Simulation summary

crystal, symmetry, method, result
Cs3PmBi2Te6, C2/m, r²SCAN+rVV10, hole effective mass along the b axis 0.85 m_e; hole band mass in a direction inclined at 2° to [100] 0.88 m_e; hole eff. mass (2° from ab-plane normal) 4.9 m_e
CmPd3, Pm-3m, r2SCAN meta-GGA, Vzz(Pd) -11.0 ×10²¹ V/m²; asymmetry parameter of the electric field gradient at Pd 0.02; Pd quadrupolar coupling magnitude 176 MHz; highest-frequency Pd NQR line 52.9 MHz
NiVTe, P-3m1, r²SCAN+rVV10, ρλ product along the least favorable axis 89.2 ×10⁻¹⁶ Ω m²; current spin polarisation P 26 %
PdPtCuZn, F-43m, r2SCAN meta-GGA, optical absorption per unit volume of a small spherical particle in water between 400 and 700 nm 19 μm²/μm³; optical absorption per unit volume of a small spherical particle in water between 700 and 1350 nm 5.1 μm²/μm³
Li3Zn2SbO6, C2/m, r2SCAN meta-GGA, shear modulus G 60.7 GPa; E 155 GPa; Poisson's coefficient ν 0.28; density 5.32 g cm⁻³; hydrostatic bulk modulus 112 GPa; elastic anisotropy index Aᵁ 2.0
K2CeMgTe4, P2/m, r²SCAN+rVV10 shifted to the HSE06 gap, "theoretical blueshift of the absorption onset from the bandgap 0.37 eV; direct absorption onset at α = 10 μm⁻¹ 1.98 eV; linear absorption coefficient (direct transitions, 589 nm) 23 per μm; photovoltaic efficiency limit of a 0.5 μm film from direct optical transitions 22.6 %"
SbF5, I4/m, HSE06 hybrid DFT, theoretical smallest valence-to-conduction band separation at the same k-point 6.61 eV; theoretical fundamental gap including spin–orbit effects 6.26 eV; theoretical direct band gap with SOC 6.60 eV
RbInGa2Cl8, P-3, r²SCAN+rVV10, In quadrupolar coupling magnitude 63.9 MHz; highest-frequency In NQR line 10.7 MHz; Vzz(Ga) -0.28 ×10²¹ V/m²; asymmetry parameter of the electric field gradient at Ga 0.00; Ga quadrupolar coupling magnitude 1.17 MHz; highest-frequency Ga NQR line 0.583 MHz
VFe4Ir, C2/m, r2SCAN meta-GGA, DOS(EF) (with SOC) 0.57 per eV per atom; SOC-corrected cohesive energy 5.08 eV atom⁻¹
Cu3AlS4, I-42m, r2SCAN meta-GGA, compression modulus 89 GPa
Ti4PS5, C2/m, r2SCAN meta-GGA, elastic modulus c44 57.4 GPa; elastic modulus c55 41.1 GPa; elastic modulus c66 54.6 GPa; elastic modulus c15 0.5 GPa; elastic modulus c25 -10.5 GPa; elastic modulus c35 -11.4 GPa
Na2Ni2FeO6, C2/m, r²SCAN+U, enthalpy of formation -1.36 eV atom⁻¹
Cr4InGeN2, P-6m2, r2SCAN meta-GGA, Vzz(In) -19.4 ×10²¹ V/m²; asymmetry parameter of the electric field gradient at In 0.00; In quadrupolar coupling magnitude 363 MHz; highest-frequency In NQR line 60.4 MHz; Vzz(Ge) -15.4 ×10²¹ V/m²; asymmetry parameter of the electric field gradient at Ge 0.00
BaB2O4, R3c, r2SCAN meta-GGA, in-plane electron effective mass m*ab 0.64 m_e; me*[001] 0.38 m_e
Ba4Au2AsP, P2/m, r²SCAN+rVV10, V/N 36.4 A^3/atom
BaAg6Sn4, P-6m2, r2SCAN meta-GGA, interband ε2 at 3 eV 11; interband ε2 at 5 eV 4.4
MgPd4PtSb, P4/mmm, r2SCAN meta-GGA, intraband plasma frequency 4.68 eV; RMS Fermi velocity 7.49 ×10⁵ m/s; product of resistivity and mean free path 17.6 ×10⁻¹⁶ Ω m²; minimum plasma energy ħω_p 4.24 eV; maximum plasma frequency 5.46 eV; ρ0λ along the best axis 13.6 ×10⁻¹⁶ Ω m²
Y3Cu2Zn4, C2/m, r2SCAN meta-GGA, unscreened Drude plasma frequency ħω_p 4.74 eV; lowest of the three principal unscreened plasma energies 4.35 eV; ħω of the lowest plasmon 12.88 eV; LSPR quality factor −ε′/ε″ (λ = 633 nm) 1.3; solar energy absorption of an opaque layer 30 %; fraction of daylight transmitted by a 10-nm-thick film 48 %
ZrCrMn, Pm, r2SCAN meta-GGA, Zr 4d orbital occupancy per atom 3.2; centre of gravity of the occupied Zr 4d states with respect to the Fermi energy -1.69 eV; Cr 3d orbital occupancy per atom 5.0; centre of gravity of the occupied Cr 3d states with respect to the Fermi energy -1.92 eV; Mn 3d orbital occupancy per atom 5.6; centre of gravity of the occupied Mn 3d states with respect to the Fermi energy -2.75 eV
MnIr2Ga4, R-3m, r2SCAN meta-GGA, interband ε2 at 0.5 eV 23; interband ε2 at 0.75 eV 25; interband ε2 at 1 eV 24; interband ε2 at 1.25 eV 31; interband ε2 at 1.5 eV 27; interband ε2 at 2 eV 15
YTi3, P63/mmc, r2SCAN meta-GGA, enthalpy of formation 0.20 eV atom⁻¹
BaSi6ON8, Imm2, r2SCAN meta-GGA, V/N 11.9 A^3/atom
Cu2BS3, Cmc21, r2SCAN meta-GGA, average partial charge on copper by Bader partitioning 0.61 e; average partial charge on boron by Bader partitioning 1.56 e; average partial charge on sulfur by Bader partitioning -0.92 e
RbInBr6, P1, r²SCAN+rVV10, mh* (22° from a*) 1.3 m_e; hole eff. mass (11° from c) 4.3 m_e; hole effective mass mh* at 5° from the b* axis 15 m_e